First-principles data

In2Al2N3As (space group Cm) | GGA-PBEsol | shortest interatomic distance: 1.874 angstrom
Zr2CSn MAX phase (space group P63/mmc), C-site B, 1 in every 8 substituted | GGA-PBE | energy of substitution: 0.71 eV
monoclinic SnZrS2Se2 (space group P2/m), sheet, number of layers: 1 | LDA | cleavage energy Ecl: 0.25 J m-2
BaLi2GeS4 (space group I-42m), (100) surface, 10.0 Å film | r²SCAN | surface energy: 0.50 J m-2
orthorhombic Mo2Ti (space group Fmmm), Ti-site Zr, Zr doping level: 25% | AM05 | D(E) averaged from about 0.4 eV below to about 0.4 eV above EF: 0.937 states/eV per atom
wurtzite LiBr (space group P63mc), neutral Br vacancy, 36-atom cell | r²SCAN | average outward relaxation of the first-neighbor shell around the defect: -0.156 angstrom | maximum host-atom displacement Δr_max: 0.167 angstrom
cubic InSc3N4 (space group Pm-3m) | LAK | B0: 201 GPa
FeNi6Sb (space group P4/mmm), neutral Sb-on-Fe antisite, 32-atom cell | GGA-PBEsol | D(E) averaged from about 0.4 eV below to about 0.4 eV above EF: 0.804 states/eV per atom | electron spin polarization in an energy window around EF: -32.71 % | net spin magnetisation per cell: 15.02 Bohr magnetons | largest local magnetic moment (spin contribution): 2.971 Bohr magnetons